| Compound | Symmetry | Method | Remark | Result |
|---|---|---|---|---|
| In3Al2N2Sb3 | R3m, No. 160 | MACE-MPA-0 (machine-learned potential) | without LO-TO splitting | highest phonon wavenumber at q = 0 (without LO–TO splitting) 687 1/cm |
| HfV2SiC4 | P3m1, No. 156 | PET-OMAD-S (machine-learned potential) | - | Voigt–Reuss–Hill shear modulus 72.65 GPa; VRH Young's modulus 192.1 GPa; C11 296.8 GPa; C12 170.9 GPa; C13 112.5 GPa; C33 253.8 GPa |
| Au2CdSiS2Se2 | Fmm2, No. 42 | MACE-MPA-0 (machine-learned potential) | - | softest optical mode frequency at q = 0 (negative if unstable) -27.20 1/cm |
| orthorhombic SrSnO3 | Pnma | r2SCAN+D3(BJ)-ATM | doubtful | hole eff. mass (directional harmonic avg.) 1.871 mₑ |